First-principles data

With PBEsol, we obtain for MgZnW2O8 in No. 3 an E_f of -2.26 eV/atom.
Calculations on InGeP in No. 156 ((0001) plane strained biaxially by -1.5%) with HSE06 yield a computed smallest direct gap of 0.930 eV, an E(ε) − E(0) of 6.118 meV/atom and an average in-plane stress (tensile positive) of -2.459 GPa.
With PBEsol, we obtain for MgSnCl6 in No. 149 a wavenumber of the lowest-lying optical phonon at the Brillouin zone centre (negative if imaginary) of 88.40 cm-1, an average electronic part of the relative permittivity of 3.871 and a n_avg (long-wavelength limit, mean over directions) of 1.967.
With r2SCAN, we obtain for Co6Sn5Al in No. 65 (ferromagnetic) a N(E) within ~0.4 eV of EF of 0.236 states/eV per atom, a spin polarization near EF of 12.82 % and a largest local magnetic moment (spin contribution) of 1.019 μ_B.
Calculations on monoclinic benzene (C6H6) in No. 14 (at 1 GPa) with mBEEF (remark: doubtful) yield a mh* (harmonic average over directions) of 2.529 m_e.
Calculations on NiZn2Cu5 in No. 47 with r2SCAN yield a volume per atom of 11.8 Å³/atom.
With PBEsol, we obtain for Cu2NiO2 in C2/c (spins parallel) an a of 7.320 Å, a b lattice parameter of 8.233 Å, a c-axis lattice parameter of 5.137 Å, a calculated density of 6.038 g cm⁻³ and a mean nearest-neighbour (NN) spacing of 1.849 Å.
With MACE-MPA-0 (machine-learned potential), we obtain for Sc5Pt4Sn in No. 123 (+1.6% uniaxial deformation along [100]) an E(ε) − E(0) of 0.873 meV/atom and a uniaxial stress (+ tensile, − compressive) of 0.944 GPa.
With r2SCAN, we obtain for Pt2CuAl4 in C2/m (on the lattice of Ni2CuAl4) a mean nearest-neighbour (NN) spacing of 2.416 Å and an average Pt-site bond length (11 nearest neighbors) of 2.629 Å.
With r2SCAN, we obtain for TiPt7 in No. 225 a N(E) within ~0.2 eV of EF of 1.016 states/eV per atom.
Calculations on ordered MgS0.125Se0.875 in No. 156 ((0001) plane strained biaxially by -4.5%) with HSE06 yield a volume per atom of 24.4 Å³/atom.
With r2SCAN, we obtain for PtNi2In4 in R-3m a volume per atom of 19.3 Å³/atom.
With SevenNet-l3i5 (machine-learned potential), we obtain for Au4Al4TeSe7 in No. 6 an isotropic shear modulus μ (Hill approximation) of 7.95 GPa, a VRH-averaged elastic modulus E of 21.07 GPa, a Poisson's ratio (Voigt–Reuss–Hill average) of 0.326, a polycrystalline P-wave velocity of 2.291 km s⁻¹, a polycrystalline transverse sound velocity of 1.165 km s⁻¹ and a Debye temperature (elastic) of 128.1 K.
Calculations on BaFeSbO6 in No. 149 (ferromagnetic) with PBEsol+SOC yield a total magnetic moment per atom of 0.33 μB/atom.
Calculations on CaRh3Si2 in P6/mmm with MS1 yield an E_f of -0.87 eV/atom.
With HSE06, we obtain for La2AgAuO4 in No. 2 (remark: doubtful) a mh* (harmonic average over directions) of 0.860 m_e.
Calculations on LaCoH5 in No. 71 (at 2 GPa) with PBEsol yield a computed bandgap of 0.00 eV.
With HSE06, we obtain for NbWS5 in No. 11 (lattice fixed to that of NbWSe5) a N(E) within ~0.4 eV of EF of 0.095 states/eV per atom.
With DD-PBE0, we obtain for BaMgPF in No. 129 a computed smallest direct gap of 2.742 eV.
With DD-RSH-CAM, we obtain for Ag3NbSe3Te in No. 160 a computed smallest direct gap of 2.978 eV and a median ħω of optical transitions of 5.680 eV.
Calculations on Ni5Ag3 in No. 65 (lattice fixed to that of Ni5Cu3) with HSE12s yield a computed bandgap of 0.00 eV.
With CHGNet 0.3.0 (machine-learned potential), we obtain for BaCr2O5 in No. 59 a wavenumber of the lowest-lying optical phonon at the Brillouin zone centre (negative if imaginary) of 44.03 cm-1.
Calculations on V2Ir3Hg in No. 123 with PET-OMAD-S (machine-learned potential) yield a C44 of 57.40 GPa, a Poisson's ratio (Voigt–Reuss–Hill average) of 0.361, a polycrystalline P-wave velocity of 4.362 km s⁻¹, a polycrystalline transverse sound velocity of 2.032 km s⁻¹ and a Debye temperature (elastic) of 279.1 K.
With GAM, we obtain for MgZnV2O6 in No. 38 (moments aligned ↑↑↓) a total magnetic moment per atom of 0.07 μB/atom.
With CHGNet 0.3.0 (machine-learned potential), we obtain for MnCo3Al2 in Cmmm (at 8 GPa) a volume per atom of 11.1 Å³/atom.
Calculations on stibnite antimony trisulfide with PET-OMAD-S+D3(BJ) (machine-learned potential) yield an E_f of -0.42 eV/atom. In experiments on it, the formation enthalpy is -36 kcal/mol (298 K).
Calculations on K5BiO5 in No. 12 with AM05 yield an electron band mass of 0.51 m_e.
Calculations on TaW4Mo4 in No. 139 with SevenNet-0 (machine-learned potential) yield a wavenumber of the lowest-lying optical phonon at the Brillouin zone centre (negative if imaginary) of 69.25 cm-1.
Calculations on Sb2PTe3 in No. 8 with rVV10 yield a volume per atom of 31.7 Å³/atom.
Calculations on CuZnHgBTe4 in I-4 with PBEsol yield a mh* (harmonic average over directions) of 0.125 m_e.
Calculations on 8H-silicon carbide (+1.8% [11-20]/[1-100] shear strain) with PBEsol yield an energy at which optical absorption first reaches 10 per micrometre of 4.467 eV, a 589 nm reflectivity of 22.91 %, a refractive index at 589 nm of 2.836, an extinction coefficient k at 589 nm of 0.000, a refractive index at 193 nm of 3.913 and an extinction coefficient k at 193 nm of 2.065. Experimentally, unstrained SiC (trigonal) has a refractive index of 2.654 (293 K).
With LDA, we obtain for URuSb2 in No. 129 a total magnetic moment per atom of 0.26 μB/atom.